DFT results

According to r2SCAN, AuNp(PO4)2 (space group P-1) has a heat of formation of -2.29 eV atom⁻¹.

According to r2SCAN, ScMn$_6$Ge$_6$ (space group Immm) has a heat of formation of -0.27 eV atom⁻¹.